Relaxed structures from a DFT study of HCOO adsorbed on Ru(0001) precovered with 2.9 CH2CHCH2 per nm²

They can include metastable forms and reference structures, such as a clean host or a free molecule. Learned potentials proposed many of the starting structures, and made any amorphous part.

A slab (C10H16O2Ru64), relaxed in rev-vdW-DF2 with the first 32 atoms held:
92
Lattice="10.8425 0 0 -5.4212 9.3898 0 0 0 22.5" pbc="T T F"
Ru 0 1.565 6
Ru 2.711 1.565 6
Ru 5.421 1.565 6
Ru 8.132 1.565 6
Ru -1.355 3.912 6
Ru 1.355 3.912 6
Ru 4.066 3.912 6
Ru 6.777 3.912 6
Ru -2.711 6.26 6
Ru 0 6.26 6
Ru 2.711 6.26 6
Ru 5.421 6.26 6
Ru -4.066 8.607 6
Ru -1.355 8.607 6
Ru 1.355 8.607 6
Ru 4.066 8.607 6
Ru 1.355 0.783 8.138
Ru 4.066 0.783 8.138
Ru 6.777 0.783 8.138
Ru 9.487 0.783 8.138
Ru 0 3.13 8.138
Ru 2.711 3.13 8.138
Ru 5.421 3.13 8.138
Ru 8.132 3.13 8.138
Ru -1.355 5.477 8.138
Ru 1.355 5.477 8.138
Ru 4.066 5.477 8.138
Ru 6.777 5.477 8.138
Ru -2.711 7.825 8.138
Ru 0 7.825 8.138
Ru 2.711 7.825 8.138
Ru 5.421 7.825 8.138
Ru 0.011 1.555 10.275
Ru 2.716 1.557 10.263
Ru 5.425 1.564 10.261
Ru 8.123 1.567 10.272
Ru -1.353 3.909 10.254
Ru 1.354 3.905 10.262
Ru 4.072 3.912 10.269
Ru 6.785 3.911 10.272
Ru -2.701 6.24 10.292
Ru 0.004 6.241 10.268
Ru 2.72 6.251 10.251
Ru 5.425 6.258 10.284
Ru -4.068 8.602 10.27
Ru -1.353 8.615 10.26
Ru 1.354 8.611 10.28
Ru 4.071 8.607 10.273
Ru 9.503 0.787 12.297
Ru 0.014 3.128 12.296
Ru 2.732 3.145 12.299
Ru 5.4 3.146 12.311
Ru 4.053 5.44 12.299
Ru -2.717 7.843 12.292
Ru -0.019 7.811 12.321
Ru 2.715 7.804 12.296
Ru 1.356 0.802 12.398
Ru 4.069 0.816 12.368
Ru 6.823 0.766 12.375
Ru 8.176 3.139 12.376
Ru -1.313 5.539 12.358
Ru 1.389 5.455 12.436
Ru 6.758 5.487 12.361
Ru 5.393 7.797 12.353
C -0.65 6.438 14.247
H -0.339 7.529 14.344
C 2.459 0.211 14.424
C 3.78 0.81 14.507
C 7.276 0.781 14.492
C 7.196 2.222 14.475
C 8.342 3.08 14.541
C 0.495 5.549 14.491
O 6.617 5.671 14.496
C 1.847 6.02 14.517
O 5.332 7.54 14.481
H -3.013 8.5 14.545
C 1.232 0.929 14.574
H 6.213 2.684 14.663
H 2.012 7.098 14.677
H 8.266 0.381 14.767
H 0.361 0.375 14.929
H 3.795 1.829 14.917
H 1.309 1.957 14.945
H 9.277 2.607 14.871
H 8.177 4.087 14.929
H 0.278 4.564 14.918
H -1.536 6.316 14.889
H 4.537 0.169 14.97
H 6.467 0.245 14.997
H 2.609 5.388 14.981
C 5.948 6.591 15.051
H 5.892 6.563 16.158

A slab (C10H16O2Ru64), relaxed in rev-vdW-DF2 with the first 32 atoms held:
92
Lattice="10.8425 0 0 -5.4212 9.3898 0 0 0 22.5" pbc="T T F"
Ru 0 1.565 6
Ru 2.711 1.565 6
Ru 5.421 1.565 6
Ru 8.132 1.565 6
Ru -1.355 3.912 6
Ru 1.355 3.912 6
Ru 4.066 3.912 6
Ru 6.777 3.912 6
Ru -2.711 6.26 6
Ru 0 6.26 6
Ru 2.711 6.26 6
Ru 5.421 6.26 6
Ru -4.066 8.607 6
Ru -1.355 8.607 6
Ru 1.355 8.607 6
Ru 4.066 8.607 6
Ru 1.355 0.783 8.138
Ru 4.066 0.783 8.138
Ru 6.777 0.783 8.138
Ru 9.487 0.783 8.138
Ru 0 3.13 8.138
Ru 2.711 3.13 8.138
Ru 5.421 3.13 8.138
Ru 8.132 3.13 8.138
Ru -1.355 5.477 8.138
Ru 1.355 5.477 8.138
Ru 4.066 5.477 8.138
Ru 6.777 5.477 8.138
Ru -2.711 7.825 8.138
Ru 0 7.825 8.138
Ru 2.711 7.825 8.138
Ru 5.421 7.825 8.138
Ru 2.718 1.558 10.249
Ru 0.016 1.565 10.279
Ru 5.426 1.562 10.259
Ru 8.151 1.566 10.257
Ru -1.344 3.909 10.262
Ru 1.363 3.912 10.267
Ru 4.067 3.911 10.278
Ru 6.793 3.904 10.27
Ru -2.712 6.255 10.267
Ru 0.016 6.263 10.256
Ru 2.725 6.258 10.28
Ru 5.426 6.254 10.287
Ru -4.065 8.61 10.282
Ru -1.344 8.595 10.276
Ru 1.371 8.599 10.264
Ru 4.073 8.607 10.274
Ru 4.07 0.784 12.317
Ru 9.488 0.78 12.329
Ru 0.01 3.126 12.317
Ru 5.479 3.134 12.324
Ru 8.102 3.133 12.342
Ru 1.363 5.474 12.338
Ru 4.04 5.475 12.309
Ru 6.75 5.487 12.349
Ru -2.64 7.821 12.335
Ru -0.043 7.846 12.346
Ru 2.727 7.807 12.329
Ru 1.363 0.796 12.364
Ru 6.776 0.752 12.356
Ru 2.739 3.136 12.395
Ru -1.347 5.446 12.351
Ru 5.414 7.802 12.356
C 8.098 0.253 14.163
C 6.933 2.496 14.209
C -0.091 4.995 14.182
C -1.253 7.242 14.232
H 9.098 0.779 14.319
C 2.78 1.692 14.342
H 0.908 5.514 14.341
H 3.729 1.087 14.387
H 7.932 3.008 14.39
H -0.257 7.742 14.434
C 1.55 0.95 14.51
C 6.936 1.062 14.475
O 6.503 5.607 14.485
C -1.258 5.801 14.465
O 5.411 7.597 14.488
C 2.929 3.104 14.559
H -0.081 3.99 14.639
H 2.718 8.64 14.626
H 6.168 3.093 14.731
H -2.028 7.815 14.769
H 3.915 3.461 14.87
H -3.782 9.32 14.892
H 0.728 1.503 14.982
H -2.089 5.361 15.022
C 5.929 6.589 15.047
H 6.136 0.632 15.085
H 2.105 3.611 15.07
H 5.871 6.555 16.154

A slab (C10H16O2Ru64), relaxed in rev-vdW-DF2 with the first 32 atoms held:
92
Lattice="10.8425 0 0 -5.4212 9.3898 0 0 0 22.5" pbc="T T F"
Ru 0 1.565 6
Ru 2.711 1.565 6
Ru 5.421 1.565 6
Ru 8.132 1.565 6
Ru -1.355 3.912 6
Ru 1.355 3.912 6
Ru 4.066 3.912 6
Ru 6.777 3.912 6
Ru -2.711 6.26 6
Ru 0 6.26 6
Ru 2.711 6.26 6
Ru 5.421 6.26 6
Ru -4.066 8.607 6
Ru -1.355 8.607 6
Ru 1.355 8.607 6
Ru 4.066 8.607 6
Ru 1.355 0.783 8.138
Ru 4.066 0.783 8.138
Ru 6.777 0.783 8.138
Ru 9.487 0.783 8.138
Ru 0 3.13 8.138
Ru 2.711 3.13 8.138
Ru 5.421 3.13 8.138
Ru 8.132 3.13 8.138
Ru -1.355 5.477 8.138
Ru 1.355 5.477 8.138
Ru 4.066 5.477 8.138
Ru 6.777 5.477 8.138
Ru -2.711 7.825 8.138
Ru 0 7.825 8.138
Ru 2.711 7.825 8.138
Ru 5.421 7.825 8.138
Ru 5.427 1.563 10.236
Ru 8.145 1.55 10.268
Ru -0.001 1.558 10.276
Ru 2.713 1.563 10.266
Ru -1.345 3.908 10.275
Ru 1.364 3.903 10.264
Ru 4.067 3.917 10.293
Ru 6.79 3.915 10.277
Ru 0.008 6.243 10.259
Ru 2.72 6.247 10.271
Ru -2.693 6.26 10.274
Ru 5.432 6.258 10.289
Ru -4.058 8.601 10.277
Ru -1.351 8.609 10.254
Ru 1.376 8.604 10.264
Ru 4.083 8.602 10.257
Ru 4.081 0.778 12.288
Ru 0.023 3.144 12.312
Ru 5.429 3.083 12.309
Ru 8.181 3.127 12.322
Ru -1.379 5.49 12.34
Ru 1.355 5.49 12.329
Ru 2.749 7.825 12.303
Ru 5.412 7.86 12.308
Ru 1.373 0.759 12.378
Ru 6.765 0.788 12.393
Ru 9.453 0.827 12.39
Ru 2.735 3.122 12.37
Ru 4.087 5.498 12.361
Ru 6.761 5.488 12.354
Ru -2.669 7.785 12.354
Ru 0.037 7.823 12.355
C 8.603 1.823 14.23
C -1.543 6.836 14.217
C 0.994 6.924 14.188
C 6.058 1.647 14.296
H 8.429 2.951 14.32
H 1.007 5.792 14.315
C 1.427 2.229 14.394
H 5.998 2.763 14.392
H -1.504 5.721 14.411
C 1.368 0.803 14.549
C 7.37 1.065 14.468
H 0.465 2.787 14.469
C 2.623 3.021 14.524
O 6.55 5.488 14.488
O 4.284 5.624 14.492
C -0.288 7.538 14.469
H -2.438 7.206 14.744
H 1.882 7.366 14.664
H 5.218 1.15 14.794
H 0.429 0.371 14.909
H 9.442 1.621 14.914
H 2.5 4.043 14.892
H 7.452 0.134 15.036
H 2.259 0.329 14.98
H 3.483 2.511 14.972
C 5.417 5.567 15.051
H -0.31 8.449 15.074
H 5.421 5.593 16.16

A slab (C10H16O2Ru64), relaxed in rev-vdW-DF2 with the first 32 atoms held:
92
Lattice="10.8425 0 0 -5.4212 9.3898 0 0 0 22.5" pbc="T T F"
Ru 0 1.565 6
Ru 2.711 1.565 6
Ru 5.421 1.565 6
Ru 8.132 1.565 6
Ru -1.355 3.912 6
Ru 1.355 3.912 6
Ru 4.066 3.912 6
Ru 6.777 3.912 6
Ru -2.711 6.26 6
Ru 0 6.26 6
Ru 2.711 6.26 6
Ru 5.421 6.26 6
Ru -4.066 8.607 6
Ru -1.355 8.607 6
Ru 1.355 8.607 6
Ru 4.066 8.607 6
Ru 1.355 0.783 8.138
Ru 4.066 0.783 8.138
Ru 6.777 0.783 8.138
Ru 9.487 0.783 8.138
Ru 0 3.13 8.138
Ru 2.711 3.13 8.138
Ru 5.421 3.13 8.138
Ru 8.132 3.13 8.138
Ru -1.355 5.477 8.138
Ru 1.355 5.477 8.138
Ru 4.066 5.477 8.138
Ru 6.777 5.477 8.138
Ru -2.711 7.825 8.138
Ru 0 7.825 8.138
Ru 2.711 7.825 8.138
Ru 5.421 7.825 8.138
Ru 2.704 1.55 10.243
Ru 0.011 6.251 10.242
Ru 8.137 1.545 10.283
Ru 0.004 1.555 10.29
Ru 5.433 1.553 10.257
Ru -1.358 3.898 10.266
Ru 1.355 3.914 10.268
Ru 4.075 3.91 10.275
Ru 6.78 3.908 10.256
Ru -2.712 6.237 10.268
Ru 5.434 6.248 10.267
Ru 2.717 6.253 10.264
Ru -4.067 8.612 10.28
Ru -1.351 8.608 10.28
Ru 1.361 8.604 10.284
Ru 4.066 8.6 10.27
Ru 1.364 0.762 12.328
Ru 6.77 0.785 12.338
Ru -0.007 3.116 12.346
Ru 2.694 3.124 12.32
Ru 5.455 3.135 12.341
Ru 8.112 3.135 12.292
Ru 1.35 5.468 12.294
Ru -2.74 7.798 12.325
Ru 0.005 7.785 12.308
Ru 5.412 7.844 12.307
Ru 4.073 0.789 12.427
Ru 9.493 0.799 12.355
Ru -1.337 5.457 12.386
Ru 4.058 5.454 12.363
Ru 6.808 5.522 12.372
Ru 2.679 7.808 12.377
C 2.797 1.632 14.166
C 5.302 1.638 14.189
C -3.251 6.436 14.237
H 2.749 2.752 14.344
H -2.975 7.544 14.32
H 5.322 2.763 14.355
C -0.73 6.076 14.405
C 3.88 7.023 14.394
C 4.049 0.989 14.53
O 9.606 1.015 14.493
O -0.107 2.983 14.485
C -2.078 5.581 14.462
C 3.997 5.59 14.517
H -0.583 7.166 14.546
H 4.813 7.625 14.488
C 2.651 7.748 14.547
H 1.888 1.166 14.594
H 6.212 1.187 14.631
H -2.245 4.603 14.925
H 3.118 5.089 14.943
H 4.94 5.206 14.92
H 0.054 5.46 14.859
H 6.743 6.313 14.927
H 2.733 8.771 14.919
H 1.81 7.177 14.958
H 4.046 0.087 15.147
C -0.684 2.008 15.05
H -0.706 2.026 16.159

A slab (C10H16O2Ru64), relaxed in rev-vdW-DF2 with the first 32 atoms held:
92
Lattice="10.8425 0 0 -5.4212 9.3898 0 0 0 22.5" pbc="T T F"
Ru 0 1.565 6
Ru 2.711 1.565 6
Ru 5.421 1.565 6
Ru 8.132 1.565 6
Ru -1.355 3.912 6
Ru 1.355 3.912 6
Ru 4.066 3.912 6
Ru 6.777 3.912 6
Ru -2.711 6.26 6
Ru 0 6.26 6
Ru 2.711 6.26 6
Ru 5.421 6.26 6
Ru -4.066 8.607 6
Ru -1.355 8.607 6
Ru 1.355 8.607 6
Ru 4.066 8.607 6
Ru 1.355 0.783 8.138
Ru 4.066 0.783 8.138
Ru 6.777 0.783 8.138
Ru 9.487 0.783 8.138
Ru 0 3.13 8.138
Ru 2.711 3.13 8.138
Ru 5.421 3.13 8.138
Ru 8.132 3.13 8.138
Ru -1.355 5.477 8.138
Ru 1.355 5.477 8.138
Ru 4.066 5.477 8.138
Ru 6.777 5.477 8.138
Ru -2.711 7.825 8.138
Ru 0 7.825 8.138
Ru 2.711 7.825 8.138
Ru 5.421 7.825 8.138
Ru 0.001 1.558 10.268
Ru 2.734 1.566 10.256
Ru 5.422 1.568 10.253
Ru 8.141 1.556 10.264
Ru -1.337 3.918 10.275
Ru 1.361 3.907 10.265
Ru 4.077 3.915 10.274
Ru 6.779 3.912 10.268
Ru -2.703 6.25 10.283
Ru 2.713 6.24 10.281
Ru 0.002 6.261 10.252
Ru 5.426 6.253 10.285
Ru -4.066 8.596 10.27
Ru -1.348 8.615 10.278
Ru 1.36 8.613 10.261
Ru 4.078 8.618 10.272
Ru 1.344 0.79 12.347
Ru 0.013 3.135 12.324
Ru 2.713 3.139 12.337
Ru 5.411 3.135 12.317
Ru 8.13 3.135 12.313
Ru 4.052 5.44 12.305
Ru 0.016 7.837 12.333
Ru 2.727 7.822 12.286
Ru -2.674 7.867 12.328
Ru 4.075 0.733 12.352
Ru 6.797 0.806 12.394
Ru 9.461 0.76 12.363
Ru -1.333 5.482 12.359
Ru 1.378 5.5 12.396
Ru 6.758 5.477 12.355
Ru 5.406 7.79 12.35
C 6.999 2.217 14.142
C 2.862 0.052 14.22
C 1.522 2.189 14.159
H 2.474 2.788 14.336
H 7.815 3.019 14.256
C 0.16 6.308 14.327
H 3.806 0.635 14.438
H 0.073 7.436 14.364
C 8.931 0.647 14.464
C 1.623 0.777 14.464
C 7.477 0.894 14.486
C -1.078 5.581 14.507
O 6.576 5.556 14.481
O 5.424 7.509 14.486
H 6.08 2.6 14.621
H 0.658 2.713 14.611
C 1.479 5.789 14.552
H -2.483 8.46 14.719
H 2.253 6.513 14.831
H 9.517 1.476 14.904
H -1.928 6.146 14.897
H 3.809 9.08 14.91
H 0.819 0.284 15.014
H -0.981 4.596 14.981
C 5.976 6.515 15.046
H 6.828 0.244 15.086
H 1.559 4.84 15.092
H 5.925 6.48 16.153
